Crystal	System	Functional	Total iron spin population [electrons]	Total gallium spin population [electrons]	Total lithium spin population [electrons]	Total nitrogen spin population [electrons]
gallium mononitride	Fe-Li pair (Fe_Ga–Li_i), defect charge 0, total spin 2, approximate point group Cs	DD-PBE0 on HSE06 geometries	3.58	0.08	0.00	0.34